First-principles data

B2AsP in R3m; r2SCAN+rVV10; ΔHf: -0.29 eV per atom